[DFT (PBEsol)] GaAl4PSb4 (Imm2), (100) surface, 4.3 Å film: calculated minimum direct band gap = 1.501 eV
[HSE06 hybrid DFT] Ni6BSn2 (Fm-3m), (111) facet, 8.7 Å film (remark: doubtful: it includes the strain energy of another functional's geometry): surface energy σ = 1.41 J/m^2
[PET-OMAD-S (machine-learned potential)] α-molybdenum diboride, neutral B monovacancy, 24-atom cell, Mo-rich: defect formation energy = -0.91 eV
[PET-MAD-S 1.6 (machine-learned potential)] Sn3Se4, substitutional Ga on the Sn site (site 1 of 2) in a sheet, 1 in 12 (remark: doubtful: the cells may differ in a second way, such as a distortion that only some of them made, so their differences needn't come from the stated change): substitution energy = -0.35 eV
[DFT-LDA] Ge4Si11C (Cm), neutral C antisite on the Si site (site 11 of 11), 32-atom cell: near-Fermi-level density of states (DOS, window half-width ≈ 0.4 eV) = 0.061 states/eV per atom
[PET-OMat-S (machine-learned potential)] Y2Ni6Al3Tl (C2/m): transverse acoustic velocity vT in polycrystalline form = 2.812 km/s, elastic-constant Debye temperature TD = 373.1 K
[DFT (PBEsol)] AuAgIn (I4mm): a = 3.170 Å, c-axis lattice parameter = 11.05 Å, mass per unit volume = 12.56 g cm⁻³, mean nearest-neighbor separation = 2.877 Å, shortest interatomic distance = 2.869 Å
[r²SCAN50+SOC] Cs3TlCd2Ti2O8 (P-4): onset energy of strong light absorption (abs. coeff. 10/μm) = 7.571 eV, R(589 nm) = 7.387 %, refractive index at 589 nm = 1.746, k at 589 nm = 0.000, refractive index at 193 nm = 2.007, k at 193 nm = 0.000
[DFT-LDA] TiMo3S2Te6 (P3m1), substitutional Bi on the Te site (site 1 of 6), 1 in 24 (remark: doubtful: it includes the strain energy of another functional's geometry): substitution energy = 0.77 eV
[SevenNet-l3i5 (machine-learned potential)] RuCo2CuAl4 (R-3m), neutral Cu vacancy, 32-atom cell, from the pure elements: defect formation energy = 0.09 eV
[DFT (PBEsol)] Au5Al (P-62m), (10-10) facet, 8.6 Å film (remark: doubtful: the k-mesh, or the interpolation on it, may be too coarse): workfunction = 5.06 eV
[HSE06 hybrid DFT] K2AgAuS2 (C2/m): shortest interatomic distance = 2.322 Å
[DFT (PBEsol)] CsPbIrH6 (P3m1), neutral Pb monovacancy, 72-atom cell, from the pure elements: defect formation energy = 1.73 eV
[HSE06 hybrid DFT] Sr2Ir3CuGa4 (P-4m2), neutral H interstitial, 30-atom cell: near-Fermi-level density of states (DOS, window half-width ≈ 0.4 eV) = 0.362 states/eV per atom
[r2SCAN meta-GGA] CuGe2As3 (Imm2), (100) facet, 5.9 Å film: mean nearest-neighbor separation = 2.387 Å, film thickness (nucleus to nucleus) = 4.678 Å, shortest interatomic distance = 2.329 Å
[PBEsol+U] CsVI3 (P63/mmc) (remark: not the ground state): maximum spin magnetic moment on a single atom = 2.717 Bohr magnetons [experimental value: ordered moment = 1.64 μB (CsNiCl3 type, for V, neutron diffraction)]
[DFT (PBEsol)] Sc3CoCu2 (P4/mmm): ΔHf = -0.30 eV atom⁻¹
[HSE06 hybrid DFT] Ta2NbRu2Cu (P4mm), (110) surface, 8.5 Å film: near-Fermi-level density of states (DOS, window half-width ≈ 0.2 eV) = 0.456 states/eV per atom
[r²SCAN-L] ordered Cd0.5Hg0.125Zn0.375Se (P3m1), neutral Hg antisite on the Zn site (site 2 of 3), 48-atom cell: calculated largest eigenvalue gap in the neighborhood of the Fermi level = 0.481 eV, calculated ε(lowest unoccupied) − ε(highest occupied) = 0.481 eV
[r2SCAN meta-GGA] ordered In0.6Al0.4As0.6Sb0.4 (Imm2): effective mass of electrons = 0.05 m_0
[AM05] thorium nitride fluoride (R-3m), substitutional Ta on the Th site, 1 in 8: total magnetization of the cell = 0.999 Bohr magnetons, maximum spin magnetic moment on a single atom = 0.084 Bohr magnetons
[r2SCAN meta-GGA] Ba2Sr3Pd (Immm): mean atomic volume = 51.1 Å³ per atom
[DFT (PBEsol)] Ta8Pd (I4/mmm), (100) facet, 14.4 Å film: workfunction = 4.08 eV
[DFT-LDA] gamma-titanium monoaluminide (P4/mmm): near-Fermi-level density of states (DOS, window half-width ≈ 0.4 eV) = 0.898 states/eV per atom